Computed values

## CTe₂ [P4₂/mnm, #136]
DFT (LDA) results
computed bandgap: 0.18 eV

## Sb₂TeO₆ [Cmce, #64]
DFT (LDA) results
computed bandgap: 0.76 eV